First-principles data

Within DFT (PBEsol), the (010) surface of MgCd3S2Se2 (space group Cm) (4.2 Å film) is found to have a γ$_{surf}$ of 0.35 J/m^2.
Sr2HfRuO6 (space group I4/m) was studied in MACE-MPA-0 (machine-learned potential), where its highest zone-center phonon frequency of the computed cell equals 729.7 cm-1.